Formula & Space group & Theory & Result \\
\hline
Ag3LaMg3Y2 & Amm2 & r²SCAN & mean distance from Y to its 11 nearest neighbours 3.295 Å \\
Ag4Pt4Sc3Y & Cm & r²SCAN & mean distance from Y to its 11 nearest neighbours 3.017 Å; mean distance from Sc to its 11 nearest neighbours 2.984 Å \\